{"compound": "single N atom inserted into amorphous W4N", "system": "in one cell, at the most stable site, with nearby atoms W 2.03, W 2.03, W 2.04, W 2.23, W 2.31 Å away", "method": "r²SCAN", "remark": "a learned potential made the glass", "lowest of the three normal-mode frequencies of nitrogen in a rigid host [cm^-1]": 428, "intermediate of the three vibrational eigenfrequencies of the N atom in a static host [cm^-1]": 600, "wavenumber of the highest of three localised nitrogen modes in a rigid host [cm^-1]": 690}